Calculated properties

1. Ti2IrN (R-3m): r2SCAN average volume per atom 12.3 Å³ per atom
2. La2PtO2 (I4/mmm): WC m<sub>h</sub>* (harmonic average over directions) 0.356 mₑ
3. Ba<sub>2</sub>PdSe (No. 166): mTASK CBM effective mass 0.40 mₑ
4. Ag2HgSnSTe3 (Cm): PET-OMAD-S (machine-learned potential) lowest zone-center optical phonon frequency (negative if imaginary) 13.95 cm^-1
5. F<sub>6</sub>Ga<sub>2</sub>MoNa (No. 225): PBEsol largest local spin magnetic moment μ<sub>spin</sub> 1.851 μB
6. MgGeAs<sub>2</sub> (magnesium germanium diarsenide) (No. 33): r2SCAN calculated electronic band gap 1.28 eV
7. HfInSc (No. 129): PET-OMat-S (machine-learned potential) bulk modulus 74 GPa
8. Ba3InO5 (I4/mcm): PBEsol θ<sub>D</sub>^el 271.2 K
9. AsNbP (No. 12): SevenNet-0 (machine-learned potential) lowest zone-center optical phonon frequency (negative if imaginary) 87.20 cm^-1
10. AgCaF<sub>4</sub> (No. 140): vdW-DF-cx density of electronic states g(E) within roughly 0.4 eV on either side of the Fermi level 0.441 states/eV per atom
11. NbBSe (R-3m), -0.75% uniaxial strain along [1-100]: r2SCAN+D3(BJ) cell parameter along the c axis 29.70 Å, crystal density 6.789 g/cm^3, mean NN distance 2.285 Å, distance from niobium to the closest atom in its first coordination shell 2.421 Å, maximum distance from Nb to its first-shell neighbors 2.585 Å, mean transverse normal strain 0.149 %
12. AlAu<sub>2</sub>GaS<sub>4</sub> (No. 82): PBEsol average volume per atom 20.6 Å³ per atom
13. MgSc2HfN4 (P2/m): HSE06 calculated E<sub>g</sub> (direct) 0.742 eV
14. LaSc2AlN4 (Pmmm): rev-vdW-DF2 (remark: doubtful: it includes the strain energy of another functional's geometry) formation energy from the elements -1.54 eV atom⁻¹
15. MoZn2Ga (P4/mmm, #123): HSE06 formation energy from the elements -0.02 eV atom⁻¹
16. TaTiW<sub>2</sub> (No. 12): SevenNet-l3i5 (machine-learned potential) (remark: without LO-TO splitting) highest Γ-point phonon frequency 236 cm^-1
17. CsK2InCl6 (R3): LAK CBM effective mass 0.65 mₑ
18. AuRb2Cs2I2Br (Cmmm, No. 65): GW (G0W0 from r2SCAN) calculated electronic band gap 5.50 eV
19. Ir<sub>3</sub>Mn (No. 123), +1.5% (110) biaxial strain: LDA (remark: not the ground state) density of electronic states g(E) within roughly 0.4 eV on either side of the Fermi level 1.069 states/eV per atom, largest local spin magnetic moment μ<sub>spin</sub> 2.047 μB
20. GeTa (No. 141): optB86b-vdW average volume per atom 16.8 Å³ per atom
21. Cd<sub>3</sub>Mg<sub>2</sub>Se<sub>2</sub>Te<sub>3</sub> (No. 44), at p = 2 GPa: r2SCAN (remark: without LO-TO splitting) highest Γ-point phonon frequency 304 cm^-1
22. NiBiIn4 (P4/mmm): PBEsol bulk modulus 59 GPa
23. ordered In<sub>0.5</sub>Al<sub>0.5</sub>Sb (No. 160), +0.75% (0001) biaxial strain: r2SCAN average volume per atom 32.6 Å³ per atom
24. Mg<sub>3</sub>OSi (No. 221): WC (remark: without LO-TO splitting) highest Γ-point phonon frequency 431 cm^-1